DFT results

fluorinated (1̄11)-oriented surface of monoclinic-phase ZrO₂ with fluorine at 18.0 atoms per square nanometre, recoil ejection of F from the surface, kick along the outward normal to the F atom, which has 2 F-Zr bonds to the surface and lies 0.86 Å below the highest atom, 1.33 nm² cell at 0 K, one trajectory after a recoil of 8.146 eV; r2SCAN molecular dynamics; E_kin,⊥ of the F atom at 65.6 fs 1.27 eV